1. YSn3 (111) (Pm-3m), d_slab = 10.6 Å: RPBE (remark: doubtful: it includes the strain energy of another functional's geometry) surface formation energy 0.26 J/m2
2. WRu (11-20) (R-3m), d_slab = 8.3 Å: PET-OMat-S (machine-learned potential) surface formation energy 2.66 J/m2
3. HfTiZr2O8 (C222), substitutional Sb on the Zr site, on 1 of 6 sublattice sites: DFT (r2SCAN) M_tot per cell 1 μ_B, largest local magnetic moment (spin contribution) 0.185 μ_B
4. Nb2Br3Cl5 (P1): PBE+D3(BJ) CBM effective mass 2.14 m₀
5. L10 NiFe (P4/mmm), (101) surface, 6.1 Å film: DFT (PBEsol) average distance from each atom to its closest neighbor 2.445 Å, slab thickness d between the centres of the outermost atoms 3.991 Å, shortest interatomic distance 2.441 Å
6. HfWN2 (P-6m2), neutral N vacancy (next to 2 Hf and 3 W), 32-atom cell, from the pure elements: AM05 (remark: doubtful: it includes the strain energy of another functional's geometry) E_f 2.09 eV
7. TiO2-B (110), d_slab = 7.2 Å: DFT (r2SCAN) conduction band minimum below the vacuum level 4.39 eV; vs lab value: TiO2 (phase not stated): electron affinity = 4.8 eV (single crystal, (110) face, derived from measured work function minus bulk Fermi level depth, UPS and conductivity)
8. SiGe (C2/m): DFT (PBE) cell volume per atom 22.0 Å³ per atom
9. Sr2TiNbO6 (I4/m), substitutional Ba on the Sr site, on 1 of 6 sublattice sites: DFT (r2SCAN) a-axis lattice constant 5.640 Å, unit-cell parameter c 7.983 Å, ⟨d⟩ from the doped site to its 12 NNs 2.845 Å, change in average atomic volume 1.119 %
10. Hf4S3Se5 (Cm), 2D sheet, layer count 2: PBE+D3(BJ) harmonic mean of the directional hole effective masses 0.193 m₀
11. InGaS2 (P-6m2): HSE06@PBE calculated largest spacing between adjacent energy levels near the Fermi level 1.757 eV, calculated energy of the lowest unoccupied state relative to the highest occupied state 1.757 eV
12. InAlN2 (P3m1): DFT (PBE) calculated largest spacing between adjacent energy levels near the Fermi level 0.540 eV, calculated energy of the lowest unoccupied state relative to the highest occupied state 0.540 eV; vs lab value: Al0.5In0.5N (alloy, wurtzite, P63mc): optical gap = 2.56 eV (film, sputtered on sapphire, degenerate n-type 10^20-10^21 cm-3, Burstein-Moss shifted)
13. NbW2CN2 (P3m1), neutral C-on-N antisite (next to 3 Nb and 3 W), 24-atom cell, from the pure elements: PET-OMat-S (machine-learned potential) E_f 0.53 eV
14. ZrSeTe (P3m1), neutral Zr vacancy, simulation box of 27 atoms: DFT (LDA) near-Fermi-level density of states (DOS, window half-width ≈ 0.4 eV) 0.377 states/eV per atom
15. MnFe5 (P2/m), (100) surface, 9.6 Å film: DFT (r2SCAN) calculated band gap 0.00 eV
16. PtNiSi2 (Pmc21), (010) surface, 17.6 Å film: r²SCAN+SOC calculated band gap 0.00 eV
17. Mo4S3Se2Te3 (Cm), substitutional Bi on the Te site (site 3 of 3), on 1 of 6 sublattice sites: PBE+D3(BJ) substitution energy E_sub 1.13 eV
18. SiGeN2O (Cc): DFT (PBEsol) density 3.729 g/cc, average distance from each atom to its closest neighbor 1.699 Å, a-axis lattice constant 9.148 Å, b 5.646 Å, unit-cell parameter c 4.991 Å, lattice parameter β (conventional cell) 90.69 degrees
19. In9AlGa2Se12 (P31m): PBE+D3(BJ) CBM effective mass 0.09 m₀
20. Ti2Cl3Br3 (Cm), 2D sheet, layer count 1: PBE+D3(BJ) net magnetic moment μ 0.25 μB/atom
21. HfZrN2 (P-1): rev-vdW-DF2 near-Fermi-level density of states (DOS, window half-width ≈ 0.4 eV) 0.320 states/eV per atom
22. Fe2NiGaN (P4/mmm): DFT (LDA) near-Fermi-level density of states (DOS, window half-width ≈ 0.4 eV) 0.958 states/eV per atom, spin polarization near the Fermi level -26.95 %, largest local magnetic moment (spin contribution) 1.512 μ_B
23. Ti2Ta3Nb2C7 (R3m), substitutional B on the C site (site 3 of 7), dopant: B, 4.76%: DFT (PBE) near-Fermi-level density of states (DOS, window half-width ≈ 0.4 eV) 0.303 states/eV per atom
24. Ta2O5 (010) (Cmmm), d_slab = 19.5 Å: DFT (PBE) (remark: doubtful: it includes the strain energy of another functional's geometry) surface formation energy 0.53 J/m2